optB88-vdW//rev-vdW-DF2 run on reaction Ti(CH3NCH2)* → Ti* + CH3NCH2* on Si-terminated C49-TiSi2(021) (axes a < c < b) (remark: the same calculation in rev-vdW-DF2 missed its lab check; the surface itself rearranges) finished: activation barrier from the adsorbed reactant = 1.19 eV
r2SCAN+rVV10//rev-vdW-DF2 run on the reaction Ni(EtCp)2* → Ni(EtCp)* + (EtCp)* on Ni/Si-terminated NiSi(111) (remark: the same calculation in rev-vdW-DF2 missed its lab check; only an estimate, as no saddle converged) finished: activation barrier from the adsorbed reactant = 0.49 eV, energy of the transition state relative to the gas-phase reactant = -1.53 eV
rev-vdW-DF2 run on elementary step SiH2N(C(CH3)(NCH3))(CH3)* → SiH2* + Me-amd* on the (111) surface of nickel, Me-amd: N,N'-dimethylacetamidinate (remark: this method missed its lab check) finished: activation barrier from the adsorbed reactant = 0.32 eV
RPBE//rev-vdW-DF2 run on the reaction CoH(PF3)* → Co(PF3)* + H* on Co/Si-terminated CoSi(100) finished: activation barrier from the adsorbed reactant = 0.48 eV